Simulation summary

r2SCAN+rVV10 predicts that the reaction H2Se(g) → SeH* + H* (dissociative adsorption) at the two atoms of one dimer (bare Si and bare Si) on 2×1-reconstructed Si(001), otherwise Cl-terminated (2.36 nm² slab cell) has a ZPE shift of the forward reaction barrier, from the adsorbed state of -0.07 eV, a ZPE(TS) − ZPE(separated reactants) of 0.02 eV, a change in zero-point energy on adsorption, before reaction of 0.08 eV and a change in the product's energy relative to the separated reactants on including ZPE of 0.08 eV.